Simulation summary

With r²SCAN, we obtain for the Ti5Co3Al2 (110) surface in P4/mmm (d_slab = 6.1 Å) (remark: doubtful) a density of states N(E) averaged over approximately E_F ± 0.2 eV of 0.631 states/eV per atom, a DOS spin polarization near E_F of 11.25 % and a max. atomic spin moment m_s of 1.492 μ_B.
Calculations on TiTaNbIr in F-43m with DFT-LDA yield a density of states N(E) averaged over approximately E_F ± 0.2 eV of 0.763 states/eV per atom and a Fermi velocity averaged over the Fermi surface of 3.936 10⁵ m/s.
Calculations on a (100) film of RuRh4Pt4 (about 8 Å thick (on the ordered crystal's own axes), with Pd for the outermost Pt) with AM05 yield a density of states N(E) averaged over approximately E_F ± 0.2 eV of 1.568 states/eV per atom.
With optB88-vdW, we obtain for the (100) surface of In10Sn4Bi in I4/m (11.2 Å film) (remark: doubtful) a density of states N(E) averaged over approximately E_F ± 0.2 eV of 0.364 states/eV per atom.
Calculations on SnGe3 in I-42d with r²SCAN+D3(BJ)+SOC yield a density of states N(E) averaged over approximately E_F ± 0.2 eV of 0.008 states/eV per atom.
Calculations on Cu4Zn4Al in I4/mmm with r²SCAN yield a density of states N(E) averaged over approximately E_F ± 0.2 eV of 0.217 states/eV per atom.
With rVV10, we obtain for a freestanding sheet of MoReS3Se in Cm (2-layer stack) a density of states N(E) averaged over approximately E_F ± 0.2 eV of 0.522 states/eV per atom.
With optPBE-vdW, we obtain for the BaYZn2Ge2 (11-20) surface in P-3m1 (d_slab = 8.5 Å) a density of states N(E) averaged over approximately E_F ± 0.2 eV of 0.690 states/eV per atom.
Calculations on the (100) surface of SrMg2Sn2 in P4/nmm (4.7 Å film) with MS-PBEl (remark: doubtful) yield a density of states N(E) averaged over approximately E_F ± 0.2 eV of 0.297 states/eV per atom.
With HSE, we obtain for the (010) surface of NiCu5Al6 in Cmmm (6.2 Å film) a density of states N(E) averaged over approximately E_F ± 0.2 eV of 0.246 states/eV per atom.
Calculations on TaSn2S4Se2 in Cm with vdW-DF-cx yield a density of states N(E) averaged over approximately E_F ± 0.2 eV of 0.229 states/eV per atom.
With GGA-PBEsol, we obtain for the Hf4ZrRh (110) surface in P4/mmm (d_slab = 4.5 Å) a density of states N(E) averaged over approximately E_F ± 0.2 eV of 1.056 states/eV per atom.